* diamond cubic Si, F-Sn pair (F_i–Sn_Si), net magnetization 1 μB (q = 0), 0 μB (q = -1), metastable geometry for q = 0: HSE06 (remark: one charge is never the lowest (negative U); such barriers missed their lab check, and real ones can be far lower) classical activation energy for electron capture at charge 0, from the CC diagram 0.74 eV, Marcus barrier for electron capture in charge state 0 0.68 eV, Marcus barrier for valence-band hole capture by the -1 charge state 0.01 eV
* 4H-SiC, vacancy-Ge pair (VSi–GeSi), Si(h)–Si(h) pair, M = 2 μB (q = 0), M = 3 μB (q = -1), metastable at q = 0: DD-r²SCAN (remark: the same atoms are lower as another defect; may be a broken-symmetry spin state; the pair isn't bound at some charges; such barriers missed their lab check, and real ones can be far lower) classical thermal barrier for hole capture from the 1D configuration-coordinate model, starting charge state -1 1.65 eV, Marcus barrier for valence-band hole capture by the -1 charge state 1.57 eV
* zincite (ZnO), H-In pair (H_i–In_Zn), net magnetization 1 μB (q = +1), 0 μB (q = 0), metastable geometry for q = +1: HISS (remark: one charge is never the lowest (negative U); the pair isn't bound at some charges; such barriers missed their lab check, and real ones can be far lower) classical activation energy for electron capture at charge +1, from the CC diagram 0.02 eV, Marcus barrier for electron capture in charge state +1 0.05 eV, classical thermal barrier for hole capture from the 1D configuration-coordinate model, starting charge state 0 0.21 eV, Marcus barrier for valence-band hole capture by the 0 charge state 0.06 eV
* α-quartz SiO2, oxygen divacancy (VO–VO), net magnetization 1 μB (q = +1), 0 μB (q = 0), metastable geometry for q = 0: HSE06 (remark: one charge is never the lowest (negative U); such barriers missed their lab check, and real ones can be far lower) classical activation energy for electron capture at charge +1, from the CC diagram 0.41 eV, Marcus barrier for electron capture in charge state +1 0.33 eV
* sinoite (Si2N2O), F substitutional on O (FO), net magnetization 1 μB (q = 0), 0 μB (q = -1), metastable geometry for q = -1: r2SCAN (remark: one charge is never the lowest (negative U); such barriers missed their lab check, and real ones can be far lower) classical activation energy for electron capture at charge 0, from the CC diagram 0.01 eV, Marcus barrier for electron capture in charge state 0 0.01 eV, classical thermal barrier for hole capture from the 1D configuration-coordinate model, starting charge state -1 1.58 eV, Marcus barrier for valence-band hole capture by the -1 charge state 1.22 eV
* β-Ga2O3 (C2/m, monoclinic), S substitutional on O (SO), at the O site with 3 Ga neighbors (average distance 1.91 Å), spin moment 0 μB in the +4 charge state and 1 μB in the +3 charge state, with the +4 charge state in a metastable structure: HSE06 (remark: it has rearranged away from the named sites; the same atoms are lower as another defect; a lower electronic state was found; one charge is never the lowest (negative U); one vibration describes it poorly; the host also self-traps holes; such barriers missed their lab check, and real ones can be far lower) classical thermal barrier for hole capture from the 1D configuration-coordinate model, starting charge state +3 0.36 eV
* cubic BAs (F-43m), Ti on B's site, net spin 1 μB at charge 0 and 2 μB at charge -1: r2SCAN (remark: such barriers missed their lab check, and real ones can be far lower) classical activation energy for electron capture at charge 0, from the CC diagram 0.82 eV, Marcus barrier for electron capture in charge state 0 0.80 eV
* monoclinic HfO2 (P21/c), Nb on Hf's site next to interstitial H, net spin 0 μB at charge +2 and 1 μB at charge +1, in a metastable form at charge +1: r2SCAN (remark: the pair isn't bound at some charges; such barriers missed their lab check, and real ones can be far lower) classical activation energy for electron capture at charge +2, from the CC diagram 0.22 eV, Marcus barrier for electron capture in charge state +2 0.19 eV
* zinc-blende GaAs (F-43m), Ag on Ga's site, net spin 1 μB at charge -1 and 0 μB at charge -2: r2SCAN (remark: from an extrapolated curve; such barriers missed their lab check, and real ones can be far lower) classical thermal barrier for hole capture from the 1D configuration-coordinate model, starting charge state -2 0.82 eV
* beta-Si3N4 (P63/m, hexagonal), Hf-C pair (HfSi–CSi), total spin moment of 1 μB in the -1 charge state and 0 μB in the -2 charge state: DD-r²SCAN (remark: it has rearranged away from the named sites; the carrier changes its orbital on the way; one vibration describes it poorly; such barriers missed their lab check, and real ones can be far lower) classical activation energy for electron capture at charge -1, from the CC diagram 0.31 eV, Marcus barrier for electron capture in charge state -1 0.00 eV, Marcus barrier for valence-band hole capture by the -2 charge state 0.39 eV
* bixbyite In2O3 (Ia-3), N on O's site, net spin 1 μB at charge +2 and 0 μB at charge +1: HSE06 (remark: one charge is never the lowest (negative U); such barriers missed their lab check, and real ones can be far lower) classical activation energy for electron capture at charge +2, from the CC diagram 0.01 eV, Marcus barrier for electron capture in charge state +2 0.01 eV
* tetragonal rutile SnO2, Os substitutional on Sn (OsSn), total spin moment of 1 μB in the +3 charge state and 0 μB in the +2 charge state: HSE06 (remark: such barriers missed their lab check, and real ones can be far lower) classical activation energy for electron capture at charge +3, from the CC diagram 1.29 eV, Marcus barrier for electron capture in charge state +3 1.36 eV, classical thermal barrier for hole capture from the 1D configuration-coordinate model, starting charge state +2 0.13 eV, Marcus barrier for valence-band hole capture by the +2 charge state 0.13 eV
* InGaZnO4 (P2/m, monoclinic), N-Li pair (NO–LiZn), cation-ordered structure, O site coordinated by 2 Ga + 2 Zn, average distance 1.99 Å, total magnetic moment 1 μB for q = +3 and 2 μB for q = +2, metastable configuration for q = +2: HISS (remark: one charge is never the lowest (negative U); such barriers missed their lab check, and real ones can be far lower) classical thermal barrier for hole capture from the 1D configuration-coordinate model, starting charge state +2 0.42 eV
* HfZrO4 (Pc, monoclinic), interstitial O (O_i), total spin moment of 0 μB in the 0 charge state and 1 μB in the -1 charge state: HISS (remark: a lower electronic state was found; one charge is never the lowest (negative U); from an extrapolated curve; such barriers missed their lab check, and real ones can be far lower) classical activation energy for electron capture at charge 0, from the CC diagram 0.15 eV, Marcus barrier for electron capture in charge state 0 0.06 eV
* wurtzite GaN (P63mc, hexagonal), vacancy-Cd pair (VGa–CdGa), total spin moment of 2 μB in the -2 charge state and 1 μB in the -3 charge state: HISS (remark: the pair isn't bound at some charges; from an extrapolated curve; such barriers missed their lab check, and real ones can be far lower) classical thermal barrier for hole capture from the 1D configuration-coordinate model, starting charge state -3 1.48 eV
* corundum (Al2O3), interstitial Al (Al_i), net magnetization 1 μB (q = 0), 0 μB (q = -1), metastable geometry for q = 0: r2SCAN (remark: such barriers missed their lab check, and real ones can be far lower) classical activation energy for electron capture at charge 0, from the CC diagram 0.10 eV, Marcus barrier for electron capture in charge state 0 0.08 eV
* monoclinic ZrO2 (P21/c), Sn on Zr's site, net spin 1 μB at charge +1 and 0 μB at charge 0: HSE06 (remark: the host also self-traps holes; from an extrapolated curve; such barriers missed their lab check, and real ones can be far lower) classical thermal barrier for hole capture from the 1D configuration-coordinate model, starting charge state 0 0.14 eV, Marcus barrier for valence-band hole capture by the 0 charge state 0.15 eV
* diamond-cubic Ge, N-C pair (NGe–CGe), total spin moment of 1 μB in the -2 charge state and 0 μB in the -3 charge state: HSE06 (remark: it has rearranged away from the named sites; one charge is never the lowest (negative U); depends on the cell's size; such barriers missed their lab check, and real ones can be far lower) classical activation energy for electron capture at charge -2, from the CC diagram 0.01 eV, Marcus barrier for electron capture in charge state -2 0.01 eV
* C (Fd-3m), In on C's site, net spin 2 μB at charge +1 and 1 μB at charge 0: DD-r²SCAN (remark: the carrier changes its orbital on the way; from an extrapolated curve; such barriers missed their lab check, and real ones can be far lower) classical thermal barrier for hole capture from the 1D configuration-coordinate model, starting charge state 0 0.75 eV
* cubic Y2O3, N substitutional on O (NO), total spin moment of 2 μB in the +3 charge state and 1 μB in the +2 charge state: r2SCAN (remark: it has rearranged away from the named sites; one charge is never the lowest (negative U); the host also self-traps holes; such barriers missed their lab check, and real ones can be far lower) classical thermal barrier for hole capture from the 1D configuration-coordinate model, starting charge state +2 0.10 eV
* rutile GeO2, Tc substitutional on Ge (TcGe), total spin moment of 2 μB in the +1 charge state and 3 μB in the 0 charge state: HISS (remark: such barriers missed their lab check, and real ones can be far lower) classical activation energy for electron capture at charge +1, from the CC diagram 1.45 eV, Marcus barrier for electron capture in charge state +1 1.65 eV, Marcus barrier for valence-band hole capture by the 0 charge state 0.07 eV
* w-AlN, Co substitutional on Al (CoAl), total spin moment of 4 μB in the 0 charge state and 3 μB in the -1 charge state: r2SCAN (remark: such barriers missed their lab check, and real ones can be far lower) classical thermal barrier for hole capture from the 1D configuration-coordinate model, starting charge state -1 0.75 eV, Marcus barrier for valence-band hole capture by the -1 charge state 0.70 eV
* zinc blende SiGe, vacancy-Sb pair (VSi–SbSi), alloy with ordered site occupancy, spin-only moment 2 μ_B at charge state -1, 1 μ_B at charge state -2: HISS (remark: the same atoms are lower as another defect; the spin is unsure; it has rearranged away from the named sites; the carrier changes its orbital on the way; one vibration describes it poorly; from an extrapolated curve; such barriers missed their lab check, and real ones can be far lower) classical activation energy for electron capture at charge -1, from the CC diagram 0.02 eV, classical thermal barrier for hole capture from the 1D configuration-coordinate model, starting charge state -2 0.06 eV
* anatase TiO2 (I41/amd, tetragonal), Cr substitutional on Ti (CrTi), total spin moment of 2 μB in the +2 charge state and 1 μB in the +1 charge state: DD-r²SCAN (remark: the same atoms are lower as another defect; the spin is unsure; the host also self-traps holes; from an extrapolated curve; such barriers missed their lab check, and real ones can be far lower) classical thermal barrier for hole capture from the 1D configuration-coordinate model, starting charge state +1 0.02 eV, Marcus barrier for valence-band hole capture by the +1 charge state 0.02 eV
* HfSiO4 (I41/amd, tetragonal), Ni substitutional on Hf (NiHf), total spin moment of 3 μB in the -1 charge state and 2 μB in the -2 charge state: DD-r²SCAN (remark: a real capture probably passes through an excited state; from an extrapolated curve; such barriers missed their lab check, and real ones can be far lower) classical thermal barrier for hole capture from the 1D configuration-coordinate model, starting charge state -2 0.42 eV